Relaxed structures from a DFT study of O on As's site at the Ga core of the Frank partial of vacancy type in GaAs (F-43m)

They can include metastable forms and reference structures, such as a clean host or a free molecule. Learned potentials proposed many of the starting structures, and made any amorphous part.

The defect in the dipole's cell (As307Ga308O, charge -1), relaxed in r2SCAN:
616
Lattice="21.3215 -21.2769 -1.8854 20.0624 21.2769 1.9412 0 0 16.0337" pbc="T T T"
As 28.524 -5.189 -0.104
As 23.971 -11.871 0.049
As 30.826 -11.167 -0.048
Ga 26.287 -11.024 0.028
As 26.288 -8.567 0.023
Ga 28.534 -7.583 0.017
As 33.065 -7.438 0.028
Ga 7.865 -6.643 0.044
Ga 35.277 -6.255 0.049
As 21.726 -5.315 0.041
Ga 24.031 -4.538 0.025
As 7.913 -4.174 0.034
Ga 30.581 -3.865 0.011
Ga 10.277 -3.617 -0.034
Ga 3.363 -2.959 0.031
As 24.048 -2.113 0.027
Ga 29.534 -1.708 0
Ga 26.347 -1.328 -0.02
As 3.504 -0.472 0.042
As 37.728 -0.349 0.049
As 19.113 -18.34 0.091
Ga 21.499 -17.577 0.093
As 21.587 -15.114 0.071
Ga 23.946 -14.335 0.06
Ga 16.946 -14.103 0.076
As 16.999 -11.638 0.07
Ga 19.344 -10.95 0.065
Ga 12.426 -10.411 0.076
As 19.369 -8.501 0.063
As 12.441 -7.957 0.088
Ga 21.69 -7.757 0.056
Ga 14.806 -7.391 0.06
As 14.839 -4.96 0.063
Ga 17.183 -4.327 0.071
As 35.312 -3.729 0.066
Ga 37.665 -2.845 0.062
As 17.222 -1.908 0.094
Ga 19.533 -1.175 0.077
Ga 12.684 -0.59 0.092
Ga 14.943 2.123 0.215
As 12.586 1.746 0.861
Ga 9.463 7.633 1.769
As 7.369 6.206 1.931
As 14.089 7.666 1.925
Ga 11.683 11.355 1.909
Ga 27.467 -14.279 2.03
As 27.477 -11.774 2.036
Ga 29.682 -10.592 2.011
As 29.757 -8.132 2.033
Ga 25.153 -7.76 2.034
Ga 31.891 -6.769 2.042
As 25.17 -5.309 2.028
Ga 27.431 -4.373 1.965
As 31.894 -4.267 2.03
As 4.507 -3.845 2.033
Ga 6.893 -3.173 2.043
Ga 34.06 -2.922 2.048
As 27.748 -1.953 2
As 7.164 -0.665 2.033
As 34.082 -0.299 2.04
Ga 4.818 0.317 2.024
Ga 31.887 0.991 2.027
As 22.993 1.168 2.041
Ga 25.319 1.901 2.011
As 4.975 2.822 2.006
As 32.161 3.472 2.021
Ga 7.383 3.62 2.009
Ga 34.545 4.03 2.023
As 25.31 4.316 2.016
As 18.533 4.522 2.047
Ga 27.651 4.901 2.019
Ga 20.823 5.295 2.028
As 34.652 6.516 2.012
As 27.725 7.338 2.005
As 20.846 7.735 1.996
Ga 30.101 7.851 2.007
Ga 23.164 8.46 2
Ga 16.334 8.586 1.965
As 30.122 10.307 1.999
As 23.191 10.907 1.985
As 16.311 11.029 1.951
Ga 25.529 11.592 1.989
Ga 18.616 11.864 1.966
As 25.564 14.041 1.978
As 18.644 14.321 1.957
Ga 20.985 15.099 1.968
As 21.056 17.56 1.96
As 22.686 -18.406 2.099
Ga 17.943 -17.489 2.093
As 25.125 -15.145 2.065
As 18.066 -15.011 2.08
Ga 20.428 -14.276 2.077
As 20.481 -11.812 2.067
As 13.545 -11.34 2.07
Ga 22.818 -11.043 2.056
Ga 15.897 -10.717 2.073
As 22.842 -8.585 2.052
As 15.918 -8.267 2.074
As 8.956 -7.579 2.053
Ga 18.264 -7.622 2.068
Ga 11.304 -6.97 2.062
As 18.303 -5.186 2.068
As 11.322 -4.489 2.066
Ga 20.623 -4.459 2.054
Ga 13.728 -4.111 2.068
As 20.672 -2.023 2.065
As 13.688 -1.715 2.074
Ga 22.975 -1.257 2.051
Ga 16.061 -1.071 2.083
Ga 38.965 0.456 2.051
As 16.245 1.321 2.093
Ga 18.515 2.091 2.064
Ga 13.975 5.271 2.13
As 11.545 4.786 2.522
As 12.731 1.512 3.383
As 10.832 6.934 3.657
Ga 12.895 8.297 3.908
As 12.888 10.729 3.922
As 15.15 14.255 3.944
As 19.979 20.876 3.947
Ga 26.28 -11.03 4.043
As 26.282 -8.569 4.046
As 12.444 -7.942 4.044
Ga 28.507 -7.554 4.029
As 33.076 -7.453 4.045
As 28.492 -5.161 4.037
Ga 24.035 -4.542 4.047
Ga 30.564 -3.877 4.04
As 35.286 -3.73 4.049
Ga 3.361 -2.962 4.028
Ga 29.551 -1.699 4.016
Ga 26.381 -1.256 4.045
As 3.503 -0.477 4
Ga 1.17 0.397 3.995
As 30.56 0.491 4.041
Ga 35.373 0.518 4.036
As 26.413 1.125 4.046
Ga 21.865 2.007 4.049
Ga 15.026 2.122 4.026
As 8.553 2.622 4.042
As 35.623 3.049 4.032
Ga 3.756 3.653 3.993
As 28.741 4.097 4.047
As 21.915 4.441 4.038
Ga 31.127 4.47 4.039
Ga 24.232 5.151 4.043
Ga 17.421 5.346 4.047
As 31.211 6.929 4.018
Ga 33.574 7.477 4.019
As 24.277 7.589 4.002
As 17.435 7.781 3.99
Ga 26.613 8.256 3.988
Ga 19.732 8.58 4
As 26.642 10.692 3.987
As 19.749 11.029 3.978
Ga 29.014 11.239 3.999
Ga 15.131 11.777 3.952
Ga 22.077 11.785 3.985
As 22.123 14.243 3.975
Ga 24.475 14.96 3.984
Ga 17.47 15.129 3.957
As 17.518 17.599 3.954
Ga 19.885 18.399 3.959
As 19.115 -18.341 4.1
Ga 21.501 -17.582 4.104
As 21.587 -15.118 4.084
Ga 23.945 -14.34 4.073
Ga 16.946 -14.106 4.082
As 23.966 -11.874 4.062
As 17.002 -11.641 4.074
Ga 19.348 -10.949 4.071
Ga 12.433 -10.397 4.059
As 19.381 -8.499 4.069
Ga 21.706 -7.755 4.059
Ga 14.807 -7.37 4.083
Ga 7.861 -6.648 4.06
Ga 35.277 -6.255 4.058
As 21.729 -5.312 4.06
As 14.84 -4.934 4.092
Ga 17.193 -4.325 4.075
As 7.902 -4.179 4.064
Ga 37.646 -2.846 4.063
As 24.1 -2.112 4.052
As 17.228 -1.905 4.065
Ga 19.54 -1.171 4.056
Ga 12.687 -0.776 4.13
As 37.723 -0.35 4.053
Ga 8.241 0.114 4.147
As 19.561 1.259 4.091
As 15.156 4.516 4.09
Ga 10.268 -3.648 4.17
Ga 11.026 3.126 4.244
As 10.339 -1.231 4.811
Ga 28.628 1.804 4.807
Ga 9.552 7.363 5.788
As 9.594 9.912 5.834
As 7.35 6.16 5.901
As 13.987 7.541 5.944
Ga 11.685 11.33 5.926
Ga 27.5 -14.3 6.049
As 27.49 -11.79 6.038
Ga 29.712 -10.638 5.962
As 29.77 -8.16 6.005
Ga 31.891 -6.768 6.041
As 4.474 -3.858 6.041
As 34.145 -0.332 6.049
Ga 4.67 0.336 6.027
Ga 31.952 0.87 6.044
As 4.955 2.822 5.997
As 32.16 3.408 6.031
Ga 7.377 3.609 6.017
Ga 34.531 4.021 6.034
As 25.35 4.301 6.037
Ga 27.674 5.039 6.029
Ga 20.806 5.284 6.042
As 34.651 6.509 6.025
As 27.711 7.438 6.014
As 20.857 7.726 5.998
Ga 30.105 7.874 6.016
Ga 16.245 8.52 5.984
Ga 23.173 8.46 6.001
As 30.13 10.327 6.008
As 23.192 10.904 5.989
As 16.28 10.984 5.965
Ga 25.534 11.572 5.997
Ga 18.591 11.841 5.977
As 25.564 14.026 5.99
As 18.629 14.304 5.965
Ga 20.973 15.09 5.973
As 21.053 17.554 5.963
As 22.697 -18.405 6.112
Ga 17.943 -17.488 6.1
As 25.142 -15.146 6.076
As 18.064 -15.008 6.089
Ga 20.424 -14.275 6.085
As 20.479 -11.811 6.076
As 13.535 -11.322 6.076
Ga 22.815 -11.041 6.066
Ga 15.895 -10.731 6.078
As 22.842 -8.582 6.065
As 15.919 -8.286 6.074
Ga 25.151 -7.756 6.056
As 8.971 -7.584 6.063
Ga 18.262 -7.627 6.072
Ga 11.353 -7.095 6.075
As 25.17 -5.305 6.064
As 18.299 -5.193 6.077
As 11.407 -4.669 6.08
Ga 20.618 -4.465 6.069
Ga 27.43 -4.367 6.105
As 31.892 -4.261 6.054
Ga 13.739 -4.008 6.096
Ga 6.839 -3.171 6.059
Ga 34.076 -2.941 6.054
As 20.645 -2.031 6.063
As 27.767 -1.95 6.072
As 13.837 -1.564 6.136
Ga 22.955 -1.268 6.051
Ga 16.183 -1.029 6.083
As 6.92 -0.645 6.079
Ga 38.974 0.454 6.058
As 22.948 1.158 6.053
As 16.047 1.374 6.129
Ga 25.243 1.863 6.059
Ga 18.381 2.108 6.076
As 18.503 4.534 6.07
Ga 13.885 5.093 6.078
As 12.085 3.471 6.389
As 10.366 -1.187 7.341
Ga 28.621 1.795 7.285
As 10.687 6.927 7.861
Ga 12.822 8.23 7.939
As 12.871 10.687 7.939
As 30.824 -11.171 8.045
Ga 26.289 -11.024 8.046
Ga 28.538 -7.584 8.02
Ga 10.277 -3.616 7.981
Ga 3.363 -2.959 8.046
Ga 8.311 0.217 7.97
Ga 1.171 0.398 8.034
As 30.557 0.483 8.045
As 19.56 1.255 8.05
As 8.59 2.837 8.039
As 35.626 3.048 8.037
Ga 3.776 3.652 8.003
As 28.736 4.097 8.016
As 21.92 4.442 8.04
Ga 31.124 4.468 8.02
Ga 24.23 5.168 8.017
As 31.208 6.928 8.018
Ga 33.568 7.489 8.023
As 24.272 7.6 8.013
As 17.445 7.779 7.983
Ga 26.61 8.257 8.034
Ga 19.741 8.577 7.992
As 26.639 10.691 8.013
As 19.751 11.025 7.981
Ga 29.01 11.238 8.012
Ga 15.109 11.768 7.96
Ga 22.077 11.78 7.989
As 22.115 14.236 7.979
As 15.144 14.253 7.954
Ga 24.463 14.95 7.987
Ga 17.467 15.13 7.965
As 17.52 17.601 7.951
Ga 19.891 18.402 7.963
As 20.004 20.879 7.956
As 19.114 -18.339 8.106
Ga 21.5 -17.577 8.108
As 21.587 -15.114 8.088
Ga 23.946 -14.335 8.076
Ga 16.947 -14.103 8.093
As 23.972 -11.871 8.066
As 16.999 -11.638 8.086
Ga 19.345 -10.95 8.079
Ga 12.426 -10.41 8.093
As 26.29 -8.567 8.059
As 19.37 -8.5 8.076
As 12.441 -7.956 8.103
Ga 21.691 -7.756 8.064
Ga 14.806 -7.392 8.073
As 33.064 -7.441 8.056
Ga 7.865 -6.642 8.06
Ga 35.277 -6.257 8.074
As 21.727 -5.314 8.08
As 14.839 -4.96 8.073
Ga 24.033 -4.537 8.071
Ga 17.183 -4.328 8.077
As 7.913 -4.173 8.05
Ga 30.579 -3.868 8.075
As 35.311 -3.731 8.051
Ga 37.665 -2.845 8.066
As 24.056 -2.111 8.066
As 17.222 -1.909 8.099
Ga 29.536 -1.708 8.097
Ga 26.354 -1.319 8.077
Ga 19.533 -1.175 8.075
Ga 12.683 -0.591 8.106
As 3.504 -0.473 8.059
As 37.728 -0.35 8.064
Ga 35.38 0.518 8.058
As 26.418 1.082 8.061
Ga 21.86 2.008 8.055
Ga 10.684 4.421 8.146
As 15.102 4.527 8.118
Ga 17.379 5.348 8.08
As 28.521 -5.19 8.163
Ga 14.942 2.123 8.228
As 12.585 1.746 8.874
Ga 9.461 7.629 9.833
As 14.089 7.663 9.938
Ga 11.681 11.352 9.935
As 31.983 -4.294 10.032
As 4.506 -3.844 10.049
As 7.163 -0.665 10.05
Ga 4.817 0.316 10.042
As 4.974 2.821 10.024
As 32.164 3.469 10.038
Ga 7.382 3.618 10.03
Ga 34.546 4.029 10.04
As 25.303 4.331 10.041
Ga 27.647 4.906 10.039
Ga 20.821 5.296 10.042
As 7.367 6.204 9.958
As 34.652 6.515 10.029
As 27.724 7.341 10.023
As 20.845 7.735 10.01
Ga 30.101 7.851 10.025
Ga 23.162 8.464 10.014
Ga 16.335 8.584 9.981
As 30.122 10.308 10.016
As 23.19 10.91 9.999
As 16.31 11.028 9.965
Ga 25.529 11.593 10.006
Ga 18.616 11.862 9.981
As 25.564 14.042 9.995
As 18.644 14.32 9.97
Ga 20.985 15.099 9.982
As 21.056 17.559 9.973
As 22.686 -18.404 10.117
Ga 17.945 -17.49 10.11
As 25.125 -15.139 10.084
As 18.065 -15.012 10.097
Ga 20.426 -14.279 10.093
Ga 27.466 -14.272 10.053
As 20.475 -11.817 10.084
As 27.475 -11.759 10.061
As 13.542 -11.344 10.086
Ga 22.81 -11.05 10.071
Ga 15.893 -10.721 10.089
Ga 29.65 -10.52 10.082
As 22.816 -8.595 10.067
As 15.912 -8.271 10.089
As 29.689 -8.015 10.116
Ga 25.115 -7.771 10.06
As 8.956 -7.578 10.07
Ga 18.257 -7.626 10.081
Ga 11.304 -6.97 10.078
Ga 31.892 -6.795 10.075
As 25.155 -5.326 10.098
As 18.28 -5.19 10.083
As 11.321 -4.489 10.081
Ga 20.592 -4.459 10.069
Ga 13.727 -4.112 10.08
Ga 6.892 -3.173 10.06
Ga 34.135 -2.908 10.055
As 20.642 -2.024 10.072
As 13.688 -1.717 10.086
Ga 22.934 -1.25 10.061
Ga 16.062 -1.072 10.093
As 34.095 -0.295 10.057
Ga 38.969 0.458 10.065
Ga 31.89 0.99 10.05
As 22.981 1.174 10.061
As 16.244 1.32 10.105
Ga 25.303 1.921 10.054
Ga 18.512 2.091 10.076
As 18.532 4.521 10.06
Ga 13.979 5.268 10.145
As 27.718 -2.066 10.152
Ga 27.461 -4.523 10.317
As 11.552 4.775 10.543
As 12.734 1.505 11.396
As 10.848 6.915 11.69
Ga 12.904 8.291 11.926
As 12.898 10.723 11.939
Ga 28.385 -7.228 12.047
Ga 3.361 -2.962 12.046
Ga 29.433 -1.669 12.04
As 3.503 -0.477 12.017
Ga 1.171 0.398 12.012
Ga 15.028 2.119 12.042
As 35.627 3.05 12.048
Ga 3.756 3.656 12.01
As 31.207 6.923 12.034
Ga 33.57 7.472 12.035
As 24.273 7.602 12.019
As 17.437 7.779 12.005
Ga 26.612 8.259 12.006
Ga 19.734 8.58 12.016
As 26.642 10.694 12.004
As 19.751 11.029 11.993
Ga 29.014 11.239 12.016
Ga 15.138 11.773 11.97
Ga 22.078 11.786 12.001
As 22.123 14.243 11.99
As 15.16 14.253 11.96
Ga 24.475 14.96 12.001
Ga 17.478 15.13 11.972
As 17.523 17.6 11.961
Ga 19.888 18.398 11.972
As 19.981 20.876 11.964
As 19.117 -18.338 12.118
Ga 21.505 -17.577 12.122
As 21.59 -15.112 12.101
Ga 23.948 -14.328 12.09
Ga 16.942 -14.111 12.098
As 23.97 -11.856 12.079
As 16.994 -11.647 12.091
Ga 19.339 -10.956 12.088
Ga 26.287 -10.999 12.06
Ga 12.431 -10.399 12.076
As 19.361 -8.508 12.085
As 26.276 -8.522 12.063
As 12.442 -7.945 12.06
Ga 21.681 -7.767 12.076
As 33.098 -7.463 12.062
Ga 14.804 -7.373 12.1
Ga 7.862 -6.648 12.077
Ga 35.296 -6.257 12.075
As 21.672 -5.326 12.077
O 28.064 -5.302 12.052
As 14.829 -4.937 12.109
Ga 23.959 -4.551 12.066
Ga 17.178 -4.325 12.092
As 7.903 -4.179 12.081
As 35.325 -3.73 12.066
Ga 30.961 -3.491 12.056
Ga 37.675 -2.842 12.08
As 24 -2.12 12.07
As 17.217 -1.906 12.081
Ga 26.274 -1.296 12.066
Ga 19.526 -1.169 12.071
Ga 12.692 -0.781 12.147
As 37.733 -0.347 12.07
As 30.564 0.475 12.056
Ga 35.385 0.521 12.053
As 26.395 1.095 12.061
As 19.55 1.261 12.107
Ga 21.851 2.012 12.066
As 8.555 2.619 12.059
As 28.735 4.085 12.06
As 21.91 4.446 12.055
As 15.16 4.512 12.106
Ga 31.122 4.463 12.055
Ga 24.223 5.169 12.06
Ga 17.424 5.344 12.064
Ga 10.269 -3.649 12.187
Ga 8.242 0.112 12.164
Ga 11.03 3.114 12.261
As 10.342 -1.232 12.828
Ga 28.62 1.785 12.806
Ga 27.465 -4.517 13.787
Ga 9.55 7.368 13.804
Ga 29.678 -10.562 13.928
As 7.351 6.162 13.918
As 9.594 9.93 13.853
Ga 11.698 11.323 13.943
As 27.487 -11.774 14.048
As 29.699 -8.038 13.96
Ga 31.891 -6.79 14.041
As 25.159 -5.321 14.029
As 27.736 -2.063 13.959
Ga 4.67 0.337 14.044
Ga 25.228 1.88 14.05
As 4.956 2.824 14.013
As 32.161 3.404 14.046
Ga 7.378 3.609 14.033
As 25.342 4.312 14.046
Ga 27.672 5.033 14.041
As 34.648 6.505 14.042
As 27.71 7.434 14.029
As 13.998 7.537 13.96
As 20.857 7.727 14.017
Ga 30.103 7.871 14.032
Ga 16.253 8.519 14.001
Ga 23.171 8.465 14.022
As 30.128 10.325 14.024
As 23.191 10.908 14.008
As 16.289 10.983 13.981
Ga 25.534 11.574 14.014
Ga 18.597 11.842 13.994
As 25.564 14.027 14.007
As 18.634 14.306 13.982
Ga 20.977 15.091 13.991
As 21.052 17.555 13.98
As 22.698 -18.402 14.13
Ga 17.942 -17.489 14.119
As 25.143 -15.139 14.091
As 18.061 -15.01 14.106
Ga 20.421 -14.278 14.102
Ga 27.5 -14.292 14.061
As 20.473 -11.815 14.093
As 13.532 -11.324 14.093
Ga 22.807 -11.047 14.084
Ga 15.891 -10.734 14.095
As 22.815 -8.593 14.083
As 15.913 -8.29 14.093
Ga 25.112 -7.765 14.064
As 8.97 -7.585 14.08
Ga 18.255 -7.631 14.093
Ga 11.353 -7.097 14.093
As 18.275 -5.197 14.096
As 11.406 -4.67 14.099
Ga 20.586 -4.466 14.088
As 31.983 -4.284 14.085
Ga 13.739 -4.01 14.117
As 4.473 -3.857 14.058
Ga 6.839 -3.172 14.076
Ga 34.153 -2.925 14.08
As 20.611 -2.032 14.088
Ga 22.907 -1.261 14.073
Ga 16.185 -1.03 14.106
As 6.92 -0.646 14.096
As 34.156 -0.325 14.065
Ga 38.977 0.457 14.078
Ga 31.953 0.87 14.053
As 22.936 1.163 14.067
As 16.045 1.373 14.149
Ga 18.379 2.107 14.097
Ga 34.53 4.019 14.051
As 18.502 4.533 14.089
Ga 13.89 5.088 14.094
Ga 20.804 5.285 14.061
As 13.839 -1.565 14.157
As 12.096 3.457 14.402
Ga 28.623 1.792 15.283
As 10.367 -1.188 15.359
As 10.703 6.909 15.857
Ga 8.312 0.214 15.985
As 30.558 0.482 16.047
As 26.413 1.074 16.021
Ga 3.777 3.657 16.02
As 28.735 4.09 16.027
Ga 31.123 4.466 16.033
Ga 24.23 5.167 16.034
As 31.207 6.926 16.034
Ga 33.566 7.487 16.04
As 24.272 7.6 16.032
As 17.448 7.779 16.003
Ga 12.831 8.227 15.953
Ga 19.742 8.577 16.012
As 12.884 10.683 15.956
As 26.639 10.689 16.03
As 19.752 11.026 16
Ga 29.009 11.237 16.029
Ga 15.118 11.767 15.976
Ga 22.078 11.78 16.009
As 22.115 14.237 15.999
As 15.155 14.253 15.972
Ga 24.464 14.95 16.005
Ga 17.475 15.132 15.983
As 17.525 17.604 15.977
Ga 19.895 18.403 15.984
As 20.007 20.881 15.974
Ga 1.172 0.4 16.052
Ga 35.379 0.519 16.082
As 19.56 1.256 16.072
Ga 21.86 2.008 16.074
As 8.591 2.833 16.053
As 35.625 3.047 16.056
As 21.92 4.442 16.06
As 15.102 4.528 16.139
Ga 17.38 5.348 16.1
Ga 26.611 8.254 16.05
Ga 10.692 4.405 16.155
